Computed values

formula & system & theory & remark & activation energy for permeation per atom relative to N2 gas [eV] & activation energy for diffusion [eV] \\
\hline
added nitrogen atom in amorphous Ta75Si25 & in one cell, at the highest saddle of the easiest endless path, with nearby atoms Ta 1.96, Ta 1.97, Ta 2.05, Ta 2.08 Å away, without zero-point energy & RPBE on rescaled r2SCAN geometries & not checked against measurements; for H in metallic glasses such barriers are mostly above the measured ones; a learned potential made the glass & -0.29 & 2.13 \\